First-principles data

In0.0625Ga0.9375P/In0.375Ga0.625P on In0.125Ga0.875P(001) by HSE06 with spin–orbit coupling → band offset CBM(In$_{0.375}$Ga$_{0.625}$P) − CBM(In$_{0.0625}$Ga$_{0.9375}$P) 0.00456 eV, band offset VBM(In$_{0.0625}$Ga$_{0.9375}$P) − VBM(In$_{0.375}$Ga$_{0.625}$P) -0.0929 eV, calculated energy gap of In$_{0.0625}$Ga$_{0.9375}$P 2.14 eV, calculated energy gap of In$_{0.375}$Ga$_{0.625}$P 2.05 eV
YIr$_2$(100) grown on SnSb$_2$Te$_4$(0001) by r2SCAN+rVV10 → d$_{min}$ (film–substrate) 2.62 Å, dipole potential step across the interface -1.10 eV
hexagonal YSi$_2$(11$\bar{2}$0)/CdAs$_2$(100) interface by r2SCAN+rVV10 with HSE06 band edges (remark: this method failed a lab check: a barrier's change between two metals on one substrate) → Schottky barrier Φ$_n$ 0.200 eV, Schottky barrier Φ$_p$ 0.709 eV
BiTaO$_4$(010)/AlInN$_2$(010) [wurtzite (10-10)] interface by r2SCAN+rVV10 with HSE06 band edges → band offset VBM(BiTaO$_4$) − VBM(AlInN$_2$) -0.452 eV, band offset CBM(BiTaO$_4$) − CBM(AlInN$_2$) 1.25 eV
BaMoO$_4$(001) grown on Si(100) by r2SCAN+rVV10 → work of separation W$_{sep}$ 1.01 J m-2, d$_{min}$ (film–substrate) 1.75 Å, dipole potential step across the interface -1.71 eV
Ti$_2$AlN(0001) grown on BaO(100), lattice match 2 by r2SCAN+rVV10 (remark: this method failed a lab check: work of separation) → work of separation W$_{sep}$ 1.05 J m-2
Ni(001) deposited on Hf-terminated SrHfO$_3$(101) by r2SCAN+rVV10 → interfacial distance 2.02 Å
LiCl(100)/CuBS$_2$(101) interface by r2SCAN+rVV10 with HSE06 band edges → band offset VBM(LiCl) − VBM(CuBS$_2$) -3.71 eV, band offset CBM(LiCl) − CBM(CuBS$_2$) 1.45 eV